Computed values

Rb<sub>2</sub>K<sub>2</sub>BeAs<sub>2</sub>(11-20) (space group R-3m), 14.2 Å thick / HSE06 / mean NN distance: 2.809 Å / slab thickness between the outermost nuclei: 11.77 Å / shortest interatomic distance: 2.075 Å
Ba<sub>2</sub>Ru<sub>3</sub>O<sub>10</sub> (space group C2/m) / r²SCAN / formation enthalpy: -1.7 eV atom⁻¹
Co<sub>3</sub>In<sub>2</sub>O<sub>8</sub> (space group C2/m) / PET-OMat-S (machine-learned potential) / average volume per atom: 11 Å³/atom
D0c Pt<sub>3</sub>Al, substitutional magnesium on the aluminum site, 25% Mg-doped / r²SCAN-L / DOS within ~0.4 eV of E<sub>F</sub>: 0.656 states/eV per atom
PbTe2 (space group Pnnm), (001) surface, 9.5 Å film / r²SCAN / ionization potential (IP): 4.6 eV
Hf2Zr3TiFeSe2 (space group Cm, No. 8) / HSE06 (remark: doubtful: it includes the strain energy of another functional's geometry) / mixing enthalpy with respect to P31m Hf<sub>3</sub>Zr<sub>3</sub>FeSe<sub>2</sub> and P31m Zr<sub>3</sub>Ti<sub>3</sub>FeSe<sub>2</sub>: 28.13 meV/atom
TaNbCo(1 1 0) (space group Fmmm), 8.5 Å thick / r²SCAN / DOS within ~0.2 eV of E<sub>F</sub>: 1.030 states/eV per atom
PtNi<sub>3</sub> (space group P6<sub>3</sub>/mmc), substitutional manganese on the nickel site, site fraction 1/18 / PBEsol / DOS within ~0.4 eV of E<sub>F</sub>: 1.547 states/eV per atom / spin polarization near the Fermi level: -47.80 % / total spin moment m<sub>s</sub> of the cell: 16.96 μ_B / largest on-site spin moment: 3.166 μ_B
Sc4S (space group R-3m) / PET-MAD-S 1.6 (machine-learned potential) (remark: without LO-TO splitting) / highest optical phonon frequency at Γ: 329 cm-1
In2Ga6Se7S (space group Cm) / r²SCAN+D3(BJ) / formation enthalpy: -0.7 eV atom⁻¹
Sc<sub>4</sub>CS<sub>3</sub>(1 0 0) (space group I4/mmm), 5.0 Å thick / r²SCAN+D3(BJ) / DOS within ~0.2 eV of E<sub>F</sub>: 0.430 states/eV per atom
Mg2CrFeAl2O8 (space group Imm2) / rigid-ion Morse (force field) (remark: not the ground state) / compression modulus: 206 GPa
ScAg3As2O8 (space group C2/m) / HSE12s / calculated VBM–CBM gap: 3.0 eV
Sn2PtS6 (space group C2/m), sheet, 1 layer / HSE06@PBE / E<sub>vac</sub> − E<sub>CBM</sub>: 4.6 eV
LiLuTe<sub>2</sub> (space group P-3m1) / r²SCAN+D3(BJ)-ATM / harmonic mean of the directional hole effective masses: 0.310 m₀
Ti<sub>6</sub>Ta<sub>2</sub>Mo (space group P-3) / r²SCAN (remark: doubtful: it includes the strain energy of another functional's geometry) / formation enthalpy: 0.0 eV atom⁻¹
CaNiGe (space group P4/nmm), (100) surface, 8.3 Å film / LDA (remark: doubtful: it includes the strain energy of another functional's geometry) / surface energy σ: 1.1 J/m^2
PdAgF4 (space group P21/c), neutral Pd-on-Ag antisite, 24-atom cell, from the pure elements / r²SCAN+SOC (remark: doubtful: it includes the strain energy of another functional's geometry) / formation energy E<sub>f</sub>: 0.7 eV
Al5As2Sb3 (space group Cm) / evGW0@r²SCAN / calculated VBM–CBM gap: 1.6 eV
Cu2ZnGeTe4 (space group I-42m), Hf substituting for Zn, 1 in 4 / r²SCAN+rVV10 / ΔE<sub>sub</sub>: 0.5 eV
Sr<sub>2</sub>Zn<sub>3</sub>O<sub>5</sub>, (010) film, thickness ≈ 8 Å, indices referred to the ordered cell, Mg substituted for the outermost Zn / sX-LDA / E<sub>vac</sub> − E<sub>CBM</sub>: 2.4 eV
Ru<sub>7</sub>Co(11-20) (space group P-6m2), 5.4 Å thick / LDA (remark: doubtful) / vacuum work function: 4.5 eV
TaW<sub>2</sub>CrN<sub>4</sub> (space group P1), neutral tungsten vacancy (site 1 of 2), supercell size: 32 atoms / PBEsol / average outward movement of the atoms coordinating the defect site: 0.097 Å / largest displacement of a host atom: 0.295 Å
NiAuIn<sub>4</sub> (space group P4/mmm) / BEEF-vdW (remark: doubtful: it includes the strain energy of another functional's geometry) / formation enthalpy: -0.1 eV atom⁻¹